DFT results

Task: estimate the rev-vdW-DF2 result for the reaction AlCl3* + RhCl3* → AlCl4* + RhCl2* on Al/Rh-terminated RhAl(110) (remark: close to its periodic image, so may depend on the cell's size; an earlier saddle may be higher; further bonds break past the saddle).
Answer: transition-state Rh–Cl bond length for the bond being broken 3.34 Å, forming Al-Cl bond distance at the TS 2.51 Å, absolute value of the transition-state imaginary frequency, frozen slab 58 cm^-1, net Bader charge on the adsorbate in the activated complex -1.99 e and ΔE_ZPE‡ for the forward reaction 0.00 eV

Q: What does rev-vdW-DF2 give for the conversion of RhCl(CO)2* + H* to Rh(CO)2* + HCl* on the Si-terminated (011) slab of RhSi in the MnP structure (unit cell with b < a < c)?
A: The transition-state Rh–Cl bond length for the bond being broken is 3.30 Å, the forming Cl-H bond distance at the TS is 1.51 Å, the absolute value of the transition-state imaginary frequency, frozen slab is 408 cm^-1, the net Bader charge on the adsorbate in the activated complex is -0.52 e and the ΔE_ZPE‡ for the forward reaction is -0.12 eV.